{"formula": "GeMg2Ni4Zr", "sg": "P4/mmm", "xc": "PBEsol", "remark": "without LO-TO splitting", "maximum zone-center phonon frequency (no LO-TO splitting) [1/cm]": 343}